r2SCAN ΔSCF on r2SCAN+rVV10 geometries predicts that a Si atom (in H5N2Si; bonded to 2 H and N, and to O of the surface) of the adsorbed product of the step O-SiH3* + N2H4 → O-SiH2(NHNH2)* + H2 (earlier: SiH3(NiPr2) binds at O-H and loses NiPr2 as HNiPr2) on silanol-terminated SiO2 (α-cristobalite, (101) face) with 4.9 single ≡Si–OH sites per nm² (adsorption density 0.61 nm⁻²) (remark: not checked against measurements; the product may have lower forms) has a Si 2p3/2 binding energy shift relative to Si bonded to 3 H and N in gas-phase SiH3(NiPr2) of 1.02 eV, an initial-state Si 2p3/2 CLS vs. Si bonded to 3 H and N in gas-phase SiH3(NiPr2) of 1.35 eV and a ΔBE_final(Si 2p3/2) vs. gas-phase SiH3(NiPr2), Si with 3 H and N neighbours of -0.33 eV.